Mg2Ge in P4/nmm by r2SCAN meta-GGA → density of states N(E) averaged over approximately E<sub>F</sub> ± 0.2 eV 0.245 states/eV per atom, Voigt–Reuss–Hill shear modulus 33.50 GPa, isotropic Young's modulus in the Voigt–Reuss–Hill (VRH) scheme 83.72 GPa, relative total energy (Fm-3m phase taken as zero) 127.0 meV per atom, isotropic Poisson ratio (VRH) 0.249, longitudinal acoustic velocity (polycrystalline average) 5.499 km/s; vs experiment: Mg2Ge (Fm-3m): shear modulus = 46.8 GPa (Voigt average from measured stiffnesses)
monoclinic Ag<sub>3</sub>GaP<sub>2</sub>O<sub>8</sub> in C2/m, same cell size and shape as Na<sub>3</sub>GaP<sub>2</sub>O<sub>8</sub> by DFT (PBEsol) → average electronic part of the relative permittivity 4.155, mean long-wavelength refractive index 2.038
monoclinic PtTa<sub>2</sub>S<sub>4</sub>Se<sub>2</sub> in C2/m by HSE06+D3(BJ) → mean atomic volume 18.9 A^3/atom
Sn2Si3Se6 in C2 by PET-MAD-S 1.6 (machine-learned potential) (remark: without LO-TO splitting) → highest Γ-point phonon frequency 298 cm^-1